First-principles data

Compound  Symmetry  Theory  Result
BaLaAlTiO6  R3  DFT-r2SCAN  theoretical least direct gap 3.32 eV
SiAs2Se4  P42/m  DFT-HSE06  theoretical least direct gap 2.56 eV; theoretical band gap with spin-orbit coupling 2.20 eV